Computed values

formula, system, theory, remark, result
wurtzite Al0.75Sc0.25N with Be on 18.8% of the cation sites and compensating vacancies on 6.25% of the N sites, "stress-free, one quasi-random Al27Sc12Be9N45 cell", HSE06, this method missed its lab check, calculated band gap (counting any defect levels) 3.21 eV
monoclinic (P21/c) Hf0.5Zr0.5O2 with Ho on 6.25% of the cation sites and compensating vacancies on 1.56% of the O sites, "stress-free, one quasi-random Hf15Zr15Ho2O63 cell", r2SCAN+rVV10, not checked against measurements; 4f levels left out, calculated band gap (counting any defect levels) 4.13 eV
monoclinic (P21/c) HfO2, "clamped to the polar phase's (111) plane at +1% biaxial strain, in its own lowest orientation", HSE06 on r2SCAN+rVV10 geometries, not checked against measurements, calculated band gap 5.94 eV
polar orthorhombic (Pca21) Hf0.25Zr0.75O2 with Ba on 6.25% of the cation sites and compensating vacancies on 3.12% of the O sites, "stress-free, one quasi-random Zr23Hf7Ba2O62 cell", HSE06, not checked against measurements, calculated band gap (counting any defect levels) 5.30 eV
an antiparallel bilayer of PtS2 in AbC AcB stacking, "at -4% biaxial strain, sites lettered from the bottom, anions in capitals", HSE06 on r2SCAN+rVV10 geometries, not checked against measurements, calculated band gap 2.07 eV
polar orthorhombic (Pca21) ZrO2 with Mg on 3.12% of the cation sites and compensating vacancies on 1.56% of the O sites, "(001) film at +2% biaxial strain, one quasi-random Zr31MgO63 cell, uniform polarization reversal with the polar and spacer layers swapping roles", HSE06 on r2SCAN+rVV10 geometries, -, calculated band gap (at the transition state) 5.17 eV
wurtzite Ga₀.₇₅Sc₀.₂₅N alloyed with In at 16.7% of the cation sites, "fully relaxed, one Ga₂₈Sc₁₂In₈N₄₈ SQS, uniform switching through the layered hexagonal (P6_3/mmc) structure", HSE06 on r2SCAN+rVV10 geometries, -, calculated band gap (at the transition state) 2.40 eV
polar o-Hf₀.₅Zr₀.₅O₂ with 9.38% of the cations replaced by Ge, "cell and ions relaxed to zero stress, single Zr₁₅Hf₁₄Ge₃O₆₄ SQS cell", r2SCAN, not checked against measurements, calculated band gap (counting any defect levels) 4.52 eV
SnS₂ (top)/HfS₂ (bottom) bilayer with antiparallel alignment and AbC BaC stacking, "atomic planes listed from the bottom, A/B/C for anions, layers strained to share one in-plane unit cell", rev-vdW-DF2, not checked against measurements, calculated band gap 1.13 eV
polar o-HfO₂ with 18.8% of the cations replaced by Sn, "cell and ions relaxed to zero stress, single Hf₂₆Sn₆O₆₄ SQS cell", HSE06 on r2SCAN+rVV10 geometries, not checked against measurements, calculated band gap (counting any defect levels) 5.14 eV
"P21/c Hf₀.₅Zr₀.₅O₂ with 12.5% of the cations replaced by Gd, charge-balanced by O vacancies at 3.12% site concentration", "in-plane cell vectors of the polar phase's (111) plane scaled by +2% biaxial strain, own orientation of lowest energy, one special quasi-random Hf₁₄Zr₁₄Gd₄O₆₂ cell", HSE06 on r2SCAN+rVV10 geometries, not checked against measurements; 4f levels left out, calculated band gap (counting any defect levels) 5.19 eV
HfO₂:Si (6.25 cat%) in the monoclinic P21/c phase, "in-plane cell vectors of the polar phase's (001) plane scaled by -3% biaxial strain, own orientation of lowest energy, one special quasi-random Hf₃₀Si₂O₆₄ cell", r2SCAN+rVV10, not checked against measurements, calculated band gap (counting any defect levels) 4.31 eV